With RPBE, we obtain for Ag diffusion along the coincidence-site-lattice interface between Cu(111) and Al-terminated α-Al2O3(0001) (13:4 surface unit cells, twist angle 13.9°, in-plane strain in Al2O3 of -4.2% and -4.2%) (remark: the same calculation in r2SCAN missed its lab check; an idealized interface; metastable, as the host can rebuild around the defect; the cell's two interfaces act on each other across the thin layer) an energy of the Ag interstitial or interstitialcy above the most stable state of Ag there of 0.70 eV.